Simulation summary

r2SCAN+rVV10 predicts that a surface Hf atom (bonded to 6 O, and to N of the adsorbate; 0.8 Å below the adsorbate-free surface's top heavy atom; one of 2 alike) beside intact adsorbed ZrCp(NMe2)3 on pristine (-111) facet of m-HfO₂ (coverage 0.76 per nm²) has a shortest Hf–O bond length of 2.09 Å, a largest bonded Hf–O distance of 2.26 Å and a distance from surface Hf to the bonded N atom of the adsorbate of 2.30 Å.